Calculated properties

Crystal	Case	Theory	Remark	Log10 of the uptake rate on Mo(110) over that on methylated SiO2 (150 °C)	Log10 of the uptake rate on Mo(110) over that on methylated SiO2 (250 °C)	Log10 of the uptake rate on Mo(110) over that on methylated SiO2 (350 °C)
bare Mo(110) versus amorphous SiO2 with 4.1 Si-CH3 per nm²	initial uptake of bis(ethylbenzene)molybdenum with no inhibitor, precursor at 10 Pa	transition-state theory on optB88-vdW//r2SCAN+rVV10 (no better than guessing on published processes)	r2SCAN+rVV10 missed its lab check on sticking probabilities; first steps on ideal surfaces, not a film's selectivity; one patch of a glass that a learned potential made; the slab may have a lower form; this approach missed its lab check on selectivity; uptake on Mo(110) may be too high; uptake on methylated SiO2 is rough	23.4	18.7	15.6